Q: What does DFT (r2SCAN) give for ZnBi₂O₄ (P4/ncc)?
A: The density is 8.30 g/cm^3, the decomposition energy ΔE_d (compound minus competing phases) is 67 meV atom⁻¹ and the energy of cohesion is 3.80 eV/atom.

Task: estimate the DFT (r2SCAN) result for Al₄GeSi₃O₁₄ (P2) (no spin).
Answer: density 3.43 g/cm^3 and energy of cohesion 6.25 eV/atom

Task: estimate the DFT (r2SCAN) result for NbPd9Cd2 (P4/mmm).
Answer: density 11.25 g/cm^3, energy of cohesion 4.16 eV/atom and N(E_F) 0.576 per eV per atom

Q: What does hybrid DFT (HSE06) give for Ti₃ZrBa₄O₁₂ (R3m)?
A: The density is 6.05 g/cm^3.